Computed values

- Fe4O3F5 (space group Cmcm): r2SCAN+U m_e* 21.00 m0
- Ba2SiSe4 (space group P21/c): r2SCAN+rVV10 m_e* 0.95 m0
- Mn3In2Cl8 (space group C2/m): r2SCAN+U+rVV10 m_e* 4.90 m0
- ScAg3F6 (space group P6322): r²SCAN m_e* 0.61 m0
- LiVO(AsO4) (space group Pnma): r2SCAN+U m_e* 2.40 m0
- Mg2SbH (space group P21/m): r²SCAN m_e* 0.35 m0
- C8H5NO3 (space group P21/c): r2SCAN+rVV10 m_e* 5.20 m0
- CuAg2P2O7 (space group C2/c): r²SCAN m_e* 21.00 m0
- SrN3Br (space group P21/m): r²SCAN m_e* 1.20 m0
- La2CuAsS5 (space group Cmc21): r²SCAN m_e* 0.88 m0
- BeBiF5 (space group C2/c): r²SCAN m_e* 0.82 m0
- UScK2Te4 (space group P2/m): HSE m_e* 0.55 m0
- Hg3Na2S4 (space group Pbca): r²SCAN m_e* 0.48 m0
- Zr9YO20 (space group P1): r²SCAN m_e* 22.00 m0
- AgCs2SbBr6 double perovskite: r2SCAN+rVV10 m_e* 0.28 m0
- Ba3BP3O12 (space group Ibca): r²SCAN m_e* 0.53 m0